According to optB88-vdW, a neutral nitrogen interstitial in Sr5Ge2Si [No. 140] (32-atom supercell) has a density of states within about 0.4 eV of the Fermi level of 0.630 states/eV per atom.
At the rVV10 level, TiSSe [No. 36] shows a volume of 21.3 Å³/atom.
At the DFT-PBEsol level, ordered InP0.5Sb0.5 [No. 156] shows a calculated gap between filled and empty levels of 0.000 eV.
According to DFT-HSE06, tin at the silicon position in pyrite-type SiN2 (substitution level 1/16) has a calculated widest gap near the Fermi level of 6.335 eV and a calculated gap between filled and empty levels of 6.335 eV.
According to r²SCAN+D3(BJ), a neutral boron vacancy defect in bandylite (H4CuBO4Cl) (44-atom supercell) has a net spin moment of the cell of 3 μB and a largest spin moment on one atom of 0.801 μB.
According to DFT-PBEsol, Ba8AgAs5 [No. 82] has an elastic constant C13 of 13.72 GPa, an elastic constant C33 of 65.62 GPa, an elastic constant C44 of 15.08 GPa and a Poisson's ratio (Hill average) of 0.253.
According to MS-B86bl, Zr substituting for Pd in pyrite-type PdN2 [Pa-3] (1 in 16) has a calculated gap between filled and empty levels of 0.000 eV.
According to DFT (LDA), a (010)-oriented ordered Sn0.5Ge0.5Se0.5Te0.5 surface [No. 160] (8.3 Å thick film) has an ionization energy of 4.89 eV.